{"compound": "Cu_1 on Rh(110)", "method": "transition-state theory on RPBE with PBEsol's prefactor", "remark": "the same calculation in r2SCAN+rVV10 missed its lab check on barriers", "k_hop per path along the easiest direction (T = 25 °C) [s⁻¹]": 61000, "k_hop per path along the easiest direction (T = 100 °C) [s⁻¹]": 2.1e+06, "k_hop per path along the easiest direction (T = 250 °C) [s⁻¹]": 1.2e+08, "k_hop per path along the easiest direction (T = 400 °C) [s⁻¹]": 1.1e+09}
{"compound": "rutile cell of 8 TiO2 formula units with 2 Ti replaced with Ga and 1 O atom removed", "system": "lowest arrangement found, (110) film clamped to the lattice of RuO2, space group P1, the ideal rutile cell's axes a ≤ b", "method": "DFT-PBEsol", "remark": "not checked against measurements; for one orientation of the dopants", "a-axis length [Å]": 4.496, "b-axis lattice constant [Å]": 4.507, "length of lattice vector c [Å]": 3.094, "volume per f.u. [Å3]": 31.32, "maximum absolute deviation of the lattice angles α, β, γ from 90° [°]": 2.8}
{"compound": "dissociation of adsorbed Ta(NH3)I2 to adsorbed TaI2 and NH3 on N-terminated ε-TaN(10-11)", "method": "rev-vdW-DF2", "remark": "this method puts whole depositions too far uphill", "ΔEr (each adsorbed species calculated separately) [eV]": -0.26}
{"compound": "β-SiC", "system": "Ge interstitial defect, in the lowest form on its migration path", "method": "DFT-HSE06", "remark": "not checked against measurements", "lowest principal value of the defect elastic dipole, q = +4, Fermi energy at the valence-band maximum (expansion positive) [eV]": 16.7, "intermediate principal value of the force dipole tensor (elastic dipole, positive for dilation of the crystal) in the +4 charge state, EF at the valence band top [eV]": 18.0, "largest principal value of the elastic dipole tensor in charge state +4 with the Fermi level at the VBM (positive for lattice expansion) [eV]": 18.3}
{"compound": "tetragonal intermetallic Al3Ta", "space_group": "I4/mmm", "system": "(213) face, outer planes as cut: Ta/Al/Al/Al at depths of 0.0/0.4/0.7/1.1 Å, axes: 3.8 × 3.8 × 8.6 Å", "method": "optB88-vdW//rev-vdW-DF2", "remark": "not checked against measurements", "specific surface energy (at mid-range chemical potentials) [J/m²]": 2.5}
{"compound": "the aqueous oxidation of the Ge-Ge bond of Ge(GeH3)2F-GeH3 (a cluster model of germanium) by HO2⁻", "system": "3 further explicit waters, etchant at 1 mol/L, multistep oxidation", "method": "LC-ωPBE-D3(BJ)/SMD//B3LYP-D4", "remark": "this method missed its lab check; the change with temperature is unreliable; ωB97M-V's barriers for Ge and SiGe are far above those from measured etch rates", "log10 of the pseudo-first-order Eyring rate constant per bond in s⁻¹ at 80 °C and 1 mol/L etchant": -4.0}
{"compound": "bare Mo(110)", "system": "reaction Ru(tmm)(CO)3 → Ru(tmm)(CO)2* + CO* (Ru(tmm)(CO)3 = tricarbonyl(trimethylenemethane)ruthenium), 1.12 nm² cell, gas at 10 Pa", "method": "transition-state theory on r2SCAN+rVV10", "remark": "this method missed its lab check on sticking probabilities; a lower path may exist; the adsorbed molecule has a nearly broken bond; the product can fall back, so it assumes a further step that takes 1 s", "lg(r_net / s⁻¹) per site, competing pathways excluded, T = 150 °C": 2.7, "lg(r_net / s⁻¹) per site, competing pathways excluded, T = 250 °C": 2.3, "lg(r_net / s⁻¹) per site, competing pathways excluded, T = 350 °C": 2.1, "lg(r_net / s⁻¹) per site, competing pathways excluded, T = 450 °C": 1.9}
{"compound": "cubic intermetallic RhAl", "space_group": "Pm-3m", "system": "H atoms randomly occupying interstitial sites, 6.1 per 100 lattice sites, atoms at rest, averaged over directions", "method": "PBEsol + Kubo-Greenwood", "remark": "not checked against measurements", "ρ0 [micro-ohm cm]": 25.0, "concentration-normalised residual resistivity of the defects [μΩ cm per % of sites]": 4.1}
{"compound": "N on O's site in amorphous In-Ga-Zn oxide (In:Ga:Zn = 3:2:1)", "system": "Fermi level at the conduction band minimum, against ½N2 and ½O2", "method": "DFT-HSE06", "remark": "a learned potential made the glass; not checked against measurements, and a related check on crystals missed", "σ(E_f) over sites, q = +1 [eV]": 0.46, "σ(E_f) over sites, q = -1 [eV]": 0.33}
{"compound": "clean Ge(100)-p(2×2) with buckled dimers", "system": "SiH4 adsorbed, 1.28 nm² cell, gas at 10 Pa", "method": "transition-state theory on rev-vdW-DF2//r2SCAN+rVV10", "remark": "this method missed its lab check on desorption", "log10 of the equilibrium fractional coverage by the intact molecule at 250 °C, ignoring reactions": -7.9}
{"compound": "YNi4As2", "space_group": "P42/mnm", "system": "r2SCAN structure", "method": "LAK + Boltzmann transport with a constant mean free path", "remark": "the same calculation in r2SCAN missed its lab check", "apparent carrier density 1/(e·abs(⟨RH⟩)) at 295 K [×10²² cm⁻³]": 16.4, "Hall mobility per nm of mean free path at 295 K [cm²/(V s)]": 0.227}
{"compound": "4-atom Rh cluster on α-SiO2(101) (cristobalite) with a surface Cl density of 4.9 nm⁻²", "method": "r2SCAN+rVV10", "remark": "this method missed its lab check; reactions weren't searched for, so a lower one may exist", "energy of a surface-bond-breaking form relative to the ground-state intact form [eV]": -2.65}
{"compound": "diamond cubic Si", "space_group": "Fd-3m", "system": "Ge on Si's site next to interstitial Co, charge +1, spin 1, about C2v symmetry, nucleus: Si with 3 Si at 2.35 to 2.39 Å, 1 Ge at 2.43 Å and 1 Co at 2.44 Å, 2.44 Å from the atom with the most spin, mean of 2 alike", "method": "DD-PBE0 on HSE06 geometries", "spin-up minus spin-down electron count in the atom's Voronoi cell [electrons]": 0.042}
{"compound": "second transition state in the aqueous cleavage of the Si-C bond of SiF3-CH2SiH3 (a cluster model of SiC or SiCO) by acid hydrolysis with H3O⁺", "system": "3 further explicit waters, etchant at 1 mol/L, associative path; at this point: Si-O forms, Si-C breaks and 3 H transfers", "method": "ωB97M-V/SMD//B3LYP-D4", "WBI(Si–C_leaving)": 0.49, "IAO charge on the central Si atom [e]": 1.97, "IAO-derived partial atomic charge on the C being displaced [e]": -1.07}
{"compound": "OH/anatase-TiO2(101), clean surface", "system": "coverage 0.86 per nm², intact", "method": "ωB97M-V//r2SCAN+rVV10", "remark": "not checked against measurements", "binding energy to the surface (negative if bound) [eV]": -0.65}
{"compound": "gas-phase ion-pair formation e⁻ + AuMe(NH3) → AuMe⁻ + NH3⁺ + e⁻", "method": "B2GP-PLYP-D3(BJ)//ωB97X-D3(BJ)", "remark": "not checked against measurements", "thermochemical threshold Eth(0 K) [eV]": 10.75}
{"compound": "V_O plus 2 N replacing 2 neighboring O, near the a-HfO2/a-In2O3 heterointerface", "system": "2.4 Å into the amorphous In2O3 from interface 1", "method": "DFT-HSE06", "remark": "one site in one model; the glass itself may hold the carrier; a nearby site is lower; a lower state of another sort isn't counted; includes a wider rearrangement of the stack; this method missed its lab check", "thermodynamic transition level ε(+2/0) relative to the valence band maximum of amorphous In2O3 [eV]": 1.63}
{"compound": "the gas-phase ion-pair formation e⁻ + InCl2(NEtMe) → InCl2⁻ + NEtMe⁺ (rearranged) + e⁻", "method": "PBE0-D3(BJ)//ωB97X-D3(BJ)", "remark": "not checked against measurements", "thermochemical threshold Eth(0 K) [eV]": 4.27}
{"compound": "the reaction SiBrN(CH3)2* → N(CH3)2* + SiBr* on Si-terminated NbSi2(10-12)", "method": "rev-vdW-DF2", "remark": "not checked against measurements", "ΔEr (each adsorbed species calculated separately) [eV]": -0.36}
{"compound": "amorphous InGaZnO4 generated with a cooling rate of 3 K/ps", "system": "Zn atom (bonded to 4 O; to 5 O without the defect; 2.12 Å from the defect) at an O vacancy (charge +2; the missing O was bonded to 2 In, 1 Ga and 1 Zn; nearest metals In at 2.0 Å, Zn at 2.1 Å, Ga at 2.3 Å, In at 2.8 Å and In at 2.8 Å)", "method": "DFT-r2SCAN", "remark": "not checked against measurements; a learned potential made the glass; includes a lasting rearrangement of the glass; without the cell's charged background, about 0.2 eV higher per unit of positive charge; with the core hole its sign may differ", "Zn 1s XPS binding energy shift (initial-state approximation) referenced to the mean of all Zn sites in the defect-free film [eV]": -0.20, "Zn 1s binding energy shift in the initial-state approximation, relative to the same atom without the defect [eV]": -0.06}
{"compound": "HF adsorbed on AlN(0001), with NH2 on three in four of the top Al atoms and NH3 on the rest", "system": "coverage 1.00 per nm², intact", "method": "HSE06-D3//r2SCAN+rVV10", "remark": "not checked against measurements; the slab has an unscreened polarization field; at best metastable, as a reacted form is lower in r2SCAN+rVV10", "binding energy to the surface (negative if bound) [eV]": -0.41}
{"compound": "CF3CHCF3 + F channel of gas-phase CF3CHFCF3 dissociation", "system": "parent molecule: 1,1,1,2,3,3,3-heptafluoropropane", "method": "ωB97M-V//ωB97X-D3(BJ)", "remark": "not checked against measurements", "D_0 [eV]": 4.66}
{"compound": "gadolinium-doped tetragonal HfO2 (space group P42/nmc) with Gd on 6.25% of its cation sites and compensating vacancies on 1.56% of its O sites", "system": "stress-free, one quasi-random Hf30Gd2O63 cell", "method": "DFT (LDA)", "remark": "not checked against measurements", "shortest pseudocubic lattice parameter [Å]": 5.024, "length of the middle pseudocubic axis [Å]": 5.038, "longest pseudocubic axis [Å]": 5.085}
{"compound": "tetragonal niobium arsenide NbAs", "space_group": "I41md", "system": "free-standing [100] NW (diameter 0.44 nm), 3 atoms per repeat, as NbAs2, 300 K, current along the wire", "method": "PBEsol on rescaled r2SCAN geometries", "remark": "not checked against measurements; very sensitive to the Fermi level", "G_ball [G₀]": 1.24, "specific ballistic conductance Gb/A [×10¹⁵ S/m²]": 0.639, "Sharvin conductance per unit area relative to the bulk value": 11.8, "fraction of bulk conductivity at the same constant scattering time": 9.13, "G↑/(G↑ + G↓) in the ballistic limit (↑ = majority spin) [%]": 97}